Task: estimate the CCSD(T)//ωB97X-D3(BJ) result for WH3Cl2 + SiH4 → WH4Cl + SiH3Cl (gas-phase ligand exchange) (remark: not checked against measurements; the saddle lies below the separated products; strong spin-orbit coupling is left out; its basis overbinds saddles with such heavy atoms, so the barrier is probably too low).
Answer: activation enthalpy at 298 K relative to the separated reactants on the doublet surface 68.2 kJ mol⁻¹

Task: estimate the PBEsol ΔSCF on r²SCAN+rVV10 geometries result for a C atom (in C4H10GaO; bonded to 3 H and C; one of 2 alike) of the adsorbed product of the step O-GaEt2* + N2O → O-GaEt(OEt)* + N2 (earlier: GaEt3 binds at O-H and loses Et as C2H6) on hydroxyl-terminated beta-Ga2O3 (010) surface carrying 5.8 OH/nm² at terminal sites and 5.8 OH/nm² at bridging sites (θ = 0.73 nm⁻²) (remark: not checked against measurements; the product may have lower forms).
Answer: ΔEB(C 1s) relative to C bound to 3 H and C in the free Ga(C2H5)3 molecule -0.33 eV

Q: What does PBEsol with a finer k-mesh on r²SCAN+rVV10 geometries give for a shorted capacitor of polar (Pca21) ZrO2 (001) between W(110) electrodes (8 cation planes thick, bcc W strained to fit the film, abrupt single-domain model, polarization counted from cubic fluorite, with 1/2 O removed and 1/2 F added for each outermost cation at its top interface, at the top electrode) (remark: the same calculation in r2SCAN+rVV10 missed its lab check; includes any change in the interface's bonding)?
A: The switching-induced shift of the electron injection barrier (P away from minus toward the electrode) is -0.11 eV.

Task: estimate the optB88-vdW//rev-vdW-DF2 result for the reaction CH3CH2I* → CH3CHI* + H* on Ru(0001) precovered with 9.8 CO per nm² (1.02 nm² cell) (remark: the same calculation in rev-vdW-DF2 missed its lab check on clean surfaces' barriers; further bonds break past the saddle).
Answer: reaction barrier measured from the adsorbed reactant 1.32 eV

Q: What does ωB97M-V/C-PCM//B3LYP-D4 give for Ge–Ge scission by HF in aqueous media (germanium modeled as the Ge(GeH3)(OH)2–GeH3 cluster) (no extra explicit H2O, [etchant] = 1 M, direct route, no adduct) (remark: this method missed its lab check; ωB97M-V's barriers for Ge and SiGe are far above those from measured etch rates)?
A: The Gibbs free energy of activation ΔG‡ at 25 °C for the greatest climb from the reactants or any previously reached minimum is 185.8 kJ mol⁻¹ and the lg(k/s⁻¹) per bond from Eyring theory at 25 °C and c(etchant) = 1 mol/L is -19.8.

Task: estimate the RPBE//rev-vdW-DF2 result for SiH2I2 on (010)-oriented ScSi with a mixed Sc/Si terminating layer (crystal axes chosen so that c < a < b) (remark: the same calculation in rev-vdW-DF2 missed its lab check on binding energies; an adsorbate has partly split; some starts fell apart, so it may be short-lived).
Answer: Gibbs free energy change on adsorption (harmonic) at 200 °C and 10 Pa -1.00 eV, Gibbs free energy change on adsorption (harmonic) at 300 °C and 10 Pa -0.74 eV and Gibbs free energy change on adsorption (harmonic) at 400 °C and 10 Pa -0.49 eV

Q: What does r²SCAN+rVV10 give for the etch step (*Ge)(*Si)Si(OH)2 + H2O(g) + H2O(g) → (*Ge)Si(OH)3 + *SiH + H2O(g) (H2O breaking the Si-Si back bond, with a second H2O as the proton's relay; once the site has reacted with 1 H2O) on (2×1)-reconstructed Si0.5Ge0.5(100) surface with each dimer atom terminated by one hydrogen atom (at the Si coordinated before reaction to two O (1.64, 1.65 Å), one Si (2.36 Å) and one Ge (2.41 Å), the 2.36 Å bond breaking, 1.22 nm² cell) (remark: one random arrangement of the alloy)?
A: The E_coads(with ZPE) − E_coads(without ZPE) for both molecules before reaction is 0.21 eV.

Task: estimate the RPBE//rev-vdW-DF2 result for the reaction RhCp(CO)2* → RhCp(CO)* + CO* on Rh(111) precovered with 5.7 CO per nm² (1.57 nm² cell).
Answer: reaction barrier measured from the adsorbed reactant 0.00 eV and ETS relative to the gas-phase reactant -1.11 eV

Task: estimate the CCSD(T)//ωB97X-D3(BJ) result for ScH2Br + BH3 → ScH3 + BH2Br (gas-phase ligand exchange) (remark: not checked against measurements).
Answer: molar reaction enthalpy ΔrH at T = 298 K 147.5 kJ mol⁻¹

Task: estimate the LAK ΔSCF on r²SCAN geometries result for a Ga atom (neighbours O at 1.82, 1.83 and 1.86 Å; H at 1.60 Å; nearest metal Ga at 2.95 Å; 1.6 Å from the defect) at an O vacancy holding two H (charge 0; as two H on metals; the missing O was bonded to 2 Ga and 1 Zn; nearest metals Ga at 1.7 Å, Ga at 1.9 Å, Zn at 2.0 Å, Zn at 3.0 Å and Ga at 3.1 Å) in amorphous Ga-Zn oxide (Ga:Zn = 2:1) (remark: not checked against measurements; a learned potential made the glass).
Answer: Ga 2p BE shift vs. mean Ga BE of the defect-free film -0.04 eV

Task: estimate the r²SCAN+rVV10 result for the reaction Si-Si + NH3 → Si-NH2 + H-Si of one molecule with one Si-Si bond in glassy SiO_x at x = 1.75 (Si40O70 structural model) (one typical bond, r = 2.32 Å, attacked Si with CN_O = 3 and CN_Si = 1, leaving Si with CN_O = 2 and CN_Si = 2, leaving-atom angles to the bond 106°/106°/117°) (remark: the glass is a bond-switching model; other bonds change too).
Answer: zero-point energy correction to the pre-reaction complex energy (relative to the free gas and the empty glass) 0.17 eV and ZPE-corrected minus uncorrected reaction energy (both measured from the free gas and the empty glass) 0.08 eV

Task: estimate the ωB97M-V/C-PCM//B3LYP-D4 result for aqueous-phase Ge–O bond scission in the cluster model Ge(GeH3)3–OGeH3 of native GeOx, etchant HF2⁻ (associative attack at 1 molar etchant, with 3 more water molecules included explicitly) (remark: this method missed its lab check; the change with temperature is unreliable).
Answer: lg(k/s⁻¹) per bond from Eyring theory at 80 °C and c(etchant) = 1 mol/L -0.1

Q: What does rev-vdW-DF2 give for SiHBr* on Si-terminated Mo5Si3(110)?
A: The adsorbate net charge from Bader charge analysis is -0.20 e, the adsorbate-induced work function change, one adsorbate per 1.01 nm² is 0.36 eV and the ω_max of the adsorbate (harmonic) is 2089 cm-1.

Q: What does DFT (PBEsol) give for a 6-atom Mn cluster on bare RuO2(110) (remark: the slab's magnetism may be an artefact; the same calculation in r2SCAN+rVV10 missed its lab check; reactions weren't searched for, so a lower one may exist)?
A: The energy of a surface-bond-breaking form relative to the ground-state intact form is -1.19 eV.

Task: estimate the transition-state theory on RPBE with r²SCAN+rVV10's prefactor result for an isolated Ag adatom at the B-type step (triangular microfacet) on Re(0001) (remark: the same calculation in r2SCAN+rVV10 missed its lab check on barriers; only a scale, as the barrier is under 3 kT).
Answer: rate constant k(25 °C) per path for terrace hops 8.2e+10 s⁻¹, rate constant k(100 °C) per path for terrace hops 1.4e+11 s⁻¹, rate constant k(250 °C) per path for terrace hops 2.7e+11 s⁻¹ and rate constant k(400 °C) per path for terrace hops 3.8e+11 s⁻¹

Task: estimate the r2SCAN meta-GGA result for Cr-doped zinc-blende GaN (16.7% of cations replaced) (cell and ions relaxed to zero stress, single Ga40Cr8N48 SQS cell) (remark: not checked against measurements; a structure has almost no gap, so the k-mesh may be too coarse).
Answer: ΔE vs. wurtzite (B4) -0.2 meV per formula unit